W4Rh (I4/m) by r²SCAN => density 17.84 g/cm³, mean distance to the nearest neighbour 2.705 Å, lattice constant a 6.999 Å, lattice constant c 3.185 Å, mean distance from the W site to its 8 nearest neighbours 2.718 Å
Cs2CaThSe4 (P2/m) by r²SCAN => density 5.106 g/cm³, mean distance to the nearest neighbour 3.106 Å, lattice constant a 7.530 Å, lattice constant b 4.409 Å, lattice constant c 8.742 Å, β of the conventional cell 106.9 °
SnTe2 (R-3m) by r2SCAN+D3(BJ) => density 6.573 g/cm³, mean distance to the nearest neighbour 2.973 Å, lattice constant a 4.183 Å, lattice constant c 37.41 Å, mean distance from the Sn site to its 6 nearest neighbours 2.974 Å
Pb5Si2C (P3m1) by r²SCAN => density 8.201 g/cm³, mean distance to the nearest neighbour 2.523 Å, lattice constant a 3.604 Å, lattice constant c 19.87 Å, mean distance from the Pb site to its 4 nearest neighbours 3.089 Å
GaMo6Ti (Amm2) by r²SCAN => density 9.245 g/cm³, mean distance to the nearest neighbour 2.695 Å, lattice constant a 3.176 Å, lattice constant b 8.875 Å, lattice constant c 8.836 Å, mean distance from the Mo site to its 14 nearest neighbours 2.901 Å
Ta2O5 (C2/m) by r²SCAN (remark: doubtful: a label or description may not fit the structure that was computed) => density 5.984 g/cm³; vs experimental value: Ta2O5 (tantite): density 8.45 g/cm³ (calculated from X-ray cell)
SrPdZn2In (Imm2) by r²SCAN => density 6.693 g/cm³, mean distance to the nearest neighbour 2.743 Å, lattice constant a 4.359 Å, lattice constant b 4.389 Å, lattice constant c 11.40 Å, mean distance from the Pd site to its 5 nearest neighbours 2.636 Å
Ga3Ni3Ru2FeMn3 (Imm2) by r²SCAN => density 9.019 g/cm³, mean distance to the nearest neighbour 2.492 Å, lattice constant a 4.124 Å, lattice constant b 12.37 Å, lattice constant c 5.834 Å, mean distance from Ru to its 8 nearest neighbours 2.551 Å
La2O3 (P42/mcm) by r²SCAN => density 5.722 g/cm³, mean distance to the nearest neighbour 2.391 Å, lattice constant a 5.659 Å, lattice constant c 5.905 Å, mean distance from the La site to its 5 nearest neighbours 2.425 Å; vs experimental value: La2O3 (hexagonal, P-3m1): density 6.51 g/cm³ (X-ray)
KCsSe (P42/mmc) by HSE => density 3.086 g/cm³, mean distance to the nearest neighbour 3.527 Å, lattice constant a 5.763 Å, lattice constant c 8.132 Å, mean distance from the Se site to its 8 nearest neighbours 3.527 Å
Ag3Pt2Sr (P6/mmm) by r²SCAN => density 10.99 g/cm³, mean distance to the nearest neighbour 2.847 Å, lattice constant a 5.550 Å, lattice constant c 4.538 Å, mean distance from the Ag site to its 8 nearest neighbours 2.776 Å
In2GaAs2Bi (Cm) by r²SCAN => density 6.194 g/cm³, mean distance to the nearest neighbour 2.584 Å, lattice constant a 14.48 Å, lattice constant b 4.343 Å, lattice constant c 6.191 Å, β of the conventional cell 115.0 °